Task: estimate the DFT (PBEsol) result for half-Heusler SnInLi [F4̄3m, cubic] (remark: without LO-TO splitting).
Answer: highest Γ-point phonon frequency 248 1/cm

Q: What does SevenNet-l3i5+D3(BJ) (machine-learned potential) give for Sn₈CaBa₇O₂₄ [Pm3̄m, cubic] (remark: without LO-TO splitting)?
A: The highest Γ-point phonon frequency is 740 1/cm.

Q: What does MACE-MPA-0 (machine-learned potential) give for SnAl₂CdO₆ [P6̄m2, hexagonal] (remark: without LO-TO splitting)?
A: The highest Γ-point phonon frequency is 705 1/cm.

Q: What does SevenNet-0 (machine-learned potential) give for NbRb₂PAs [Immm, orthorhombic] (remark: without LO-TO splitting)?
A: The highest Γ-point phonon frequency is 199 1/cm.

Q: What does optB88-vdW give for Zn2AsBr [R3m] (+0.75% shear strain between [0001] and [1-100]) (remark: without LO-TO splitting)?
A: The highest Γ-point phonon frequency is 265 1/cm.

Q: What does optB88-vdW give for TlTi₃C [Pm3̄m, cubic] (remark: without LO-TO splitting)?
A: The highest Γ-point phonon frequency is 613 1/cm.

Task: estimate the PW91 result for cubic sodium bismuthide (remark: without LO-TO splitting).
Answer: highest Γ-point phonon frequency 168 1/cm

Task: estimate the PET-MAD-S 1.6 (machine-learned potential) result for Sn2Pb3CGe4 [R3m] (remark: without LO-TO splitting).
Answer: highest Γ-point phonon frequency 538 1/cm

Task: estimate the PET-OMat-S (machine-learned potential) result for Cr₂Sc₆CN [Fm3̄m, cubic] (remark: without LO-TO splitting).
Answer: highest Γ-point phonon frequency 478 1/cm

Task: estimate the PET-OMat-S (machine-learned potential) result for AgIn₂Sr [P4/mmm, tetragonal] (+3% [100] uniaxial strain) (remark: without LO-TO splitting).
Answer: highest Γ-point phonon frequency 126 1/cm

Task: estimate the MACE-MPA-0 (machine-learned potential) result for GaAlCu₂O₄ [P3̄m1, trigonal] (remark: without LO-TO splitting).
Answer: highest Γ-point phonon frequency 724 1/cm

Task: estimate the DFT (PBEsol) result for B₅P₃As₂ [R3m, rhombohedral] (+3% [0001] uniaxial strain) (remark: without LO-TO splitting).
Answer: highest Γ-point phonon frequency 755 1/cm